Calculated properties

Compound, Symmetry, Case, Functional, Remark, Result
In6P2As3Sb, P3m1, "Sn-on-P substitution (SnP) (site 1 of 2), on 1 of 6 sublattice sites", r²SCAN, doubtful, substitutional energy 0.70 eV
MgAg2SnTe4, I-4, "Cd substituting for Ag (site 2 of 2), 1 in 8", HSE06, -, calculated ε(lowest unoccupied) − ε(highest occupied) 0.000 eV
BaSi4O9, P-6c2, "Nb-on-Si substitution (NbSi) (6-fold site), on 1 of 8 sublattice sites", PBEsol+SOC, -, net spin magnetisation per cell 0.997 μ_B; largest single-site spin moment (m_max) 0.731 μ_B; magnitude of the largest atomic orbital magnetic moment 0.576 μ_B
Ni3Cu2Al5, Cmmm, "(1 0 0) face, 4.1 Å thick film", r²SCAN, -, workfunction 4.75 eV
CoPt2Pd2, I4/mmm, -, EAM (force field), -, Voigt–Reuss–Hill shear modulus 62.26 GPa; isotropic Young's modulus in the Voigt–Reuss–Hill (VRH) scheme 171.9 GPa; elastic stiffness constant C11 354.3 GPa; elastic stiffness constant C12 176.2 GPa; elastic stiffness constant C13 213.3 GPa; elastic stiffness constant C33 261.0 GPa
Zr3S4Se2, P-3m1, "V substituting for Zr (next to 6 S), 16.7% V", r²SCAN, -, net spin magnetisation per cell 1 μ_B; largest single-site spin moment (m_max) 1.569 μ_B
Rh3Ga2Al2, R-3m, "(0001) face, 20.2 Å thick film", PBEsol, -, surface energy 1.31 J/m²
PbSe2, I4/mcm, "Bi substituting for Se, 1 in 16", r²SCAN, -, substitutional energy 1.14 eV